Calculated properties

With r²SCAN+rVV10, we obtain for C12H12CdCl2N4 (space group #2) a field gradient Vzz (Cd) of -4.76 ×10²¹ V/m² and a field gradient's asymmetry (Cd) of 0.83.